hybrid DFT (HSE06) predicts that a Si dangling bond (backed by three Si) with added SH near the Al$_2$O$_3$/Si(001) interface (0.9 Å into the Si from interface 1, the upper (001) face of Si against Al2O3) (remark: one site in one model; the passivant also bonds to other atoms) has a net spin magnetic moment in charge state 0 of 0.00 Bohr magnetons. hybrid DFT (HSE06) predicts that nitrogen substituting for oxygen together with added hydrogen near the amorphous Al$_2$O$_3$/amorphous InGaZnO$_4$ interface (0.2 Å into the amorphous InGaZnO4 from interface 1) (remark: one site in one model; the passivant doesn't stay bonded at the defect; its depth differs with its charge) has a net spin magnetic moment in charge state +6 of 0.00 Bohr magnetons. hybrid DFT (HSE06) gives substitutional N on the O site near the interface of SiO$_2$ on the polar faces of Al$_{0.25}$Ga$_{0.75}$N (1.3 Å into the amorphous SiO2 from interface 1, the metal face, (0001), of Al0.25Ga0.75N against SiO2, at a site bonded to 1 Ga + 2 Si) (remark: one site in one model) a net spin magnetic moment in charge state -1 of 0.00 Bohr magnetons, a shortest bond length of the N atom, to Si, charge state -1 of 1.724 Å and an IAO charge of the N atom, charge state -1 of -1.07 e. hybrid DFT (HSE06) predicts that N on O's site near the interface of amorphous HfO2 on amorphous InGaZn4O7 (0.8 Å into the amorphous InGaZn4O7 from interface 2, at a site bonded to 1 Hf + 1 In + 2 Zn) (remark: one site in one model) has a net spin magnetic moment in charge state 0 of 1 Bohr magnetons, a shortest bond length of the N atom, to Zn, charge state 0 of 1.929 Å, an IAO charge of the N atom, charge state 0 of -0.96 e and a largest local magnetic moment by Hirshfeld analysis, on N, charge state 0 of 0.72 Bohr magnetons. hybrid DFT (HSE06) predicts that an O vacancy near the SiO$_2$/4H-SiC(1$\bar{1}$00) interface (2.0 Å into the amorphous SiO2 from interface 1, at a site bonded to 2 Si) (remark: one site in one model) has a net spin magnetic moment in charge state +1 of 1 Bohr magnetons, a closest Si–Si distance across the vacancy at charge +1 of 3.05 Å and a largest local magnetic moment by Hirshfeld analysis, on Si, charge state +1 of 0.34 Bohr magnetons. hybrid DFT (HSE06) predicts that a Ga dangling bond (backed by two As and one O) with Ge in place of the Ga near the interface of Al2O3 on Ga-terminated GaAs(001) (0.7 Å into the GaAs from interface 1, the upper cation-terminated (001) face of GaAs against Al2O3) (remark: one site in one model) has a net spin magnetic moment in charge state +1 of 1 Bohr magnetons, a shortest bond length of the Ge atom, to O, charge state +1 of 1.860 Å, an IAO charge of the Ge atom, charge state +1 of 0.56 e and a largest local magnetic moment by Hirshfeld analysis, on Ge, charge state +1 of 0.43 Bohr magnetons. hybrid DFT (HSE06) predicts that a V_O–2H complex near the Al$_2$O$_3$/GaN(0001) interface (1.1 Å into the amorphous Al2O3 from interface 1, the Ga face, (0001), of GaN against Al2O3) (remark: one site in one model) has a net spin magnetic moment in charge state 0 of 0.00 Bohr magnetons. hybrid DFT (HSE06) predicts that an O vacancy with added N near the interface of amorphous HfO2 on amorphous SiO2 (0.8 Å into the amorphous SiO2 from interface 1) (remark: one site in one model) has a net spin magnetic moment in charge state -1 of 0.00 Bohr magnetons, a shortest bond length of the N atom, to Si, charge state -1 of 1.660 Å and an IAO charge of the N atom, charge state -1 of -1.15 e. hybrid DFT (HSE06) gives near-interfacial V_O defect with one N atom added, a-ZrO$_2$ on a-SiO$_2$ (0.3 Å into the amorphous ZrO2 from interface 1) (remark: one site in one model; the passivant doesn't stay bonded at the defect) a net spin magnetic moment in charge state +5 of 0.00 Bohr magnetons, a shortest bond length of the N atom, to O, charge state +5 of 1.177 Å and an IAO charge of the N atom, charge state +5 of 0.30 e. HSE06+D3(BJ) gives molybdenum on the silicon site near the a-SiO$_2$/1L-MoS$_2$ interface (5.3 Å into the amorphous SiO2 from interface 2, at a site bonded to 4 O) (remark: one site in one model) a net spin magnetic moment in charge state +1 of 1 Bohr magnetons, a shortest bond length of the Mo atom, to O, charge state +1 of 1.801 Å, an IAO charge of the Mo atom, charge state +1 of 1.84 e and a largest local magnetic moment by Hirshfeld analysis, on Mo, charge state +1 of 0.76 Bohr magnetons. hybrid DFT (HSE06) gives a Zn vacancy with added 2 H near the interface of amorphous Al2O3 on ZnO(11-20) (2.3 Å into the ZnO from interface 1) (remark: one site in one model) a net spin magnetic moment in charge state +2 of 0.00 Bohr magnetons. hybrid DFT (HSE06) predicts that O interstitial defect in the vicinity of the orthorhombic Hf$_{0.5}$Zr$_{0.5}$O$_2$(100)/a-SiO$_2$ interface (1.2 Å into the amorphous SiO2 from interface 1, bonded to 1 O + 1 Si at charge +2, bonded to 1 Hf + 1 Si at charge -2) (remark: one site in one model; the defect moves or rebonds away from this site; its depth differs with its charge) has a net spin magnetic moment in charge state +1 of 1 Bohr magnetons, a shortest bond distance from the O atom, to a neighboring O, charge state +1 of 1.322 Å, an IAO charge of the O atom, charge state +1 of -0.16 e and a largest local magnetic moment by Hirshfeld analysis, on O, charge state +1 of 0.69 Bohr magnetons.